Computed values

According to DFT-PBE, Co5 Rh2 Ru2 Ta3 [Pmm2, orthorhombic] (under biaxial strain of +3% in the (001) plane, other dimensions fixed) (remark: doubtful) has an elastic strain energy of 37.34 meV per atom. According to MACE-MPA-0 (machine-learned potential), α-cadmium sulphate [Pmn21] (-4.5% strain along the [001] axis, no transverse cell relaxation) has an elastic strain energy of 6.954 meV per atom and a stress along the uniaxial loading direction (positive for tension) of -4.114 GPa. At the MACE-MPA-0 (machine-learned potential) level, ordered Mg$_{0.5}$Zn$_{0.5}$O [I$\bar{4}$2d, tetragonal] (biaxially strained by +1% in the (100) plane) shows an elastic strain energy of 0.781 meV per atom and an average in-plane stress (σ$_{xx}$ + σ$_{yy}$)/2 (tensile > 0) of 0.995 GPa. At the CHGNet 0.3.0 (machine-learned potential) level, Co1 Rh1 [R$\bar{3}$m, rhombohedral] (biaxially strained by +3% in the (0001) plane) shows an elastic strain energy of 22.41 meV per atom and an average in-plane stress (σ$_{xx}$ + σ$_{yy}$)/2 (tensile > 0) of 9.218 GPa. According to PBE+D3, tetragonal AgI (biaxially strained by +3% in the (001) plane) has an elastic strain energy of 1.867 meV per atom and an average in-plane stress (σ$_{xx}$ + σ$_{yy}$)/2 (tensile > 0) of 0.269 GPa. At the PET-OMat-S+D3(BJ) (machine-learned potential) level, ordered WS$_{1.25}$Se$_{0.75}$ [Pm, monoclinic] (biaxially strained by +3% in the (001) plane) shows an elastic strain energy of 24.65 meV per atom and an average in-plane stress (σ$_{xx}$ + σ$_{yy}$)/2 (tensile > 0) of 6.854 GPa. According to PET-OMAD-S (machine-learned potential), Ba2ZnTeO6 [Fm-3m] (-1% biaxial strain in the (001) plane) has an elastic strain energy of 1.567 meV per atom and an average in-plane stress (σ$_{xx}$ + σ$_{yy}$)/2 (tensile > 0) of -1.899 GPa. At the DFT-PBE level, Cd3F2Br2Cl2 [Fmmm] (-0.5% uniaxial strain along [001]) shows an elastic strain energy of 0.103 meV per atom and a stress along the uniaxial loading direction (positive for tension) of -0.157 GPa. At the Stillinger-Weber (force field) level, ordered Cd$_{0.5}$Hg$_{0.5}$S [Cm, monoclinic] (+0.5% [100] uniaxial strain) shows an elastic strain energy of 0.154 meV per atom and a stress along the uniaxial loading direction (positive for tension) of 0.408 GPa. According to revPBE+D3(BJ), rock-salt LaAs [Fm-3m] (+1% uniaxial strain along [111], other dimensions held) has an elastic strain energy of 0.979 meV per atom and a stress along the uniaxial loading direction (positive for tension) of 1.110 GPa. At the PET-MAD-S 1.6 (machine-learned potential) level, ordered Hf$_{0.4}$Ti$_{0.6}$C [R$\bar{3}$m, rhombohedral] (biaxially strained by -1% in the (0001) plane) shows an elastic strain energy of 3.706 meV per atom and an average in-plane stress (σ$_{xx}$ + σ$_{yy}$)/2 (tensile > 0) of -5.382 GPa. According to rigid-ion Morse (force field), Sr3ZrTi2O9 [P4/mmm] (+3% biaxial strain in the (001) plane, other dimensions held) has an elastic strain energy of 26.54 meV per atom and an average in-plane stress (σ$_{xx}$ + σ$_{yy}$)/2 (tensile > 0) of 10.04 GPa.